{"compound": "the reaction Rh(acac)(cod)* → Rh(cod)* + acac* on Rh(111) precovered with 7.6 O per nm²", "system": "1.57 nm² cell, acac: acetylacetonate, cod: 1,5-cyclooctadiene", "method": "harmonic transition-state theory on rev-vdW-DF2", "remark": "this method missed its lab check on clean surfaces' barriers; the layer rearranges into a higher form than its reference, and a lower one may exist; the layer has a lower arrangement that the search missed; the search may have missed a lower arrangement of the layer; may be too fast, as any rise to the separated fragments isn't counted", "log10(k_1/s⁻¹), forward step, T = 200 °C": 3.1, "log10(k_1/s⁻¹), forward step, T = 300 °C": 4.9, "log10(k_1/s⁻¹), forward step, T = 400 °C": 6.2}
{"compound": "baddeleyite-type hafnium(IV) oxide", "system": "F_O-Y_Hf complex, energetically preferred configuration in each charge state", "method": "HSE06", "remark": "not checked against measurements", "relaxation volume in charge state +1 with the Fermi level at the valence band maximum [Å^3]": 6.4, "relaxation volume ΔV_rel of the +1 charge state, Fermi energy at the conduction band edge [Å^3]": 6.5}